Task: estimate the WC result for Cu3Ni5 in I4/mmm.
Answer: maximum atom-resolved spin moment 0.426 μB

Task: estimate the r2SCAN+rVV10 result for ZrNF in F-43m.
Answer: calculated energy gap 3.7 eV

Q: What does DFT (PBEsol) give for Sn2GeSiO8 in Pm (remark: doubtful: it includes the strain energy of another functional's geometry)?
A: The formation energy from the elements is -1.9 eV per atom.

Task: estimate the DFT (PBEsol) result for a sheet of ZrTiSeS5.
Answer: lattice constant a 3.518 Å, cell length b 4.983 Å, average distance from each atom to its closest neighbor 2.334 Å, out-of-plane distance between the outermost atoms 6.007 Å and average distance between each S atom and its closest neighbour 2.284 Å